Computed values

Formula & Space group & System & Theory & Result \\
\hline
AuCu2Sn3 & R-3 & (11-20) surface, 7.3 Å film & DFT-r2SCAN & mean distance to the nearest neighbour 2.586 Å; distance between the film's outermost nuclei 5.743 Å; shortest distance between two atoms 2.505 Å \\
(101)-oriented scheelite-type sodium perrhenate surface & - & 9.8 Å thick film & DFT-r2SCAN & mean distance to the nearest neighbour 1.849 Å; distance between the film's outermost nuclei 8.524 Å; shortest distance between two atoms 1.732 Å \\
Al5NP3As & Imm2 & (100) surface, 7.5 Å film & DFT-PBEsol & mean distance to the nearest neighbour 2.209 Å; distance between the film's outermost nuclei 7.080 Å; shortest distance between two atoms 1.865 Å \\
SrLa$_5$Ag$_6$ & - & (010) slab, thickness ≈ 8 Å, indexed as {110} in the underlying cubic cell, Cu substituted for the outermost Ag & DFT-PBEsol & mean distance to the nearest neighbour 3.060 Å; height between the outermost atoms 5.346 Å; distance from a replaced site to the nearest atom of the rest of the film 2.901 Å \\
(001)-oriented AgIn$_4$ surface & #87 & 9.8 Å thick film & DFT-r2SCAN & mean distance to the nearest neighbour 2.937 Å; distance between the film's outermost nuclei 7.710 Å; shortest distance between two atoms 2.898 Å \\
(101)-oriented Ba$_4$AgIn surface & #123 & 7.9 Å thick film & DFT-r2SCAN & mean distance to the nearest neighbour 3.268 Å; distance between the film's outermost nuclei 7.501 Å; shortest distance between two atoms 2.761 Å \\
(11$\bar{2}$0)-oriented In$_2$AuCoSb$_2$ surface & #166 & 8.9 Å thick film & DFT-r2SCAN & mean distance to the nearest neighbour 2.599 Å; distance between the film's outermost nuclei 7.045 Å; shortest distance between two atoms 2.500 Å \\
(10$\bar{1}$0)-oriented Cu$_{11}$Al surface & #189 & 3.8 Å thick film & DFT-r2SCAN & mean distance to the nearest neighbour 2.442 Å; distance between the film's outermost nuclei 2.432 Å; shortest distance between two atoms 2.393 Å \\
KPbBi & P63mc & (10-10) surface, 8.1 Å film & DFT-r2SCAN & mean distance to the nearest neighbour 3.219 Å; distance between the film's outermost nuclei 7.179 Å; shortest distance between two atoms 3.032 Å \\
(110)-oriented K$_2$Pd$_3$Te$_4$ surface & #69 & 11.4 Å thick film & DFT-r2SCAN & mean distance to the nearest neighbour 2.799 Å; distance between the film's outermost nuclei 9.559 Å; shortest distance between two atoms 2.509 Å \\
(111)-oriented Pd$_2$P surface & #225 & 9.8 Å thick film & DFT-r2SCAN & mean distance to the nearest neighbour 2.421 Å; distance between the film's outermost nuclei 7.752 Å; shortest distance between two atoms 2.396 Å \\
(100)-oriented AuAsO$_4$ surface & #82 & 9.0 Å thick film & DFT-HSE06 & mean distance to the nearest neighbour 1.745 Å; distance between the film's outermost nuclei 7.916 Å; shortest distance between two atoms 1.687 Å \\